First-principles data

crystal & case & method & remark & result \\
\hline
Ti at the coincidence interface of Rh(111) with N-terminated wurtzite AlN(000-1) & one solute atom per 0.75 nm², matched at 4:3 surface cells, rotated by 30°, AlN strained by -0.1% and -0.1% & PBEsol & not checked against measurements; an idealized interface, with no sites tried inside the AlN & segregation energy from a substitutional site in bulk Rh (negative if bound) (most stable site) -1.12 eV \\
Ru at the Rh/TaN coincidence phase boundary, (111) plane of Rh against the Ta-terminated (0001) plane of WC-type TaN & interfacial solute density of one atom per 1.00 nm², 16:13 surface cells in coincidence at 13.9°, TaN side strained by 1.5% and 1.5% & PBEsol & not checked against measurements; an idealized interface, with no sites tried inside the TaN & segregation energy from a substitutional site in bulk Rh (negative if bound) (most stable site) 0.06 eV \\
Pd in the Σ5 (001) twist grain boundary of FCC Rh & one solute per 0.72 nm² of boundary area & r2SCAN & this method missed its lab check & segregation energy from a substitutional site in bulk Rh (negative if bound) (most stable site) -0.38 eV \\
Ni at the coincidence interface of Rh(111) with TiN(001) & substituting on the most compressed Rh site, one solute atom per 1.00 nm², matched at 16:11 surface cells, rotated by 4.3°, TiN strained by 2.4% and -0.8% & r2SCAN & not checked against measurements; an idealized interface, with no sites tried inside the TiN & segregation energy from a substitutional site in bulk Rh (negative if bound) -0.15 eV \\